Relaxed structures from a DFT study of these cases:
- the reaction La* + 3 Cl* → La vacancy + LaCl3(g) at a top La atom (originally bonded to 8 Cl) on LaCl3(10-10)
- the reaction La* + 3 Cl* + 2 NMe3(g) → La vacancy + LaCl3(NMe3)2(g) at a top La atom (originally bonded to 8 Cl) on LaCl3(10-10)
- the etch reaction LaCl3(s) + 2 NMe3(g) → LaCl3(NMe3)2(g) of bulk LaCl3 (P63/m)
- a top La atom (originally bonded to 8 Cl) carrying 1 NMe3 on LaCl3(10-10)

They can include metastable forms and reference structures, such as a clean host or a free molecule. Learned potentials proposed many of the starting structures, and made any amorphous part.

A molecule (C6Cl3H18LaN2), relaxed in r2SCAN+rVV10:
30
C6Cl3H18LaN2
La 0.004 0.004 0
Cl -1.126 -0.611 -2.321
Cl -0.611 -1.38 2.179
Cl 1.748 2 0.14
N 1.976 -1.691 -0.516
C 2.643 -1.266 -1.753
C 2.914 -1.658 0.612
C 1.406 -3.034 -0.673
H 3.034 -0.255 -1.626
H 1.924 -1.271 -2.573
H 3.474 -1.939 -2.003
H 3.306 -0.647 0.729
H 3.753 -2.347 0.446
H 2.394 -1.948 1.525
H 0.891 -3.319 0.245
H 2.192 -3.772 -0.884
H 0.693 -3.032 -1.499
N -1.977 1.69 0.514
C -1.733 2.301 1.826
C -3.237 0.938 0.523
C -1.997 2.716 -0.536
H -1.696 1.522 2.588
H -2.53 3.013 2.083
H -0.78 2.831 1.809
H -4.088 1.598 0.738
H -3.191 0.161 1.288
H -3.389 0.472 -0.451
H -2.804 3.44 -0.363
H -2.15 2.24 -1.505
H -1.043 3.245 -0.544
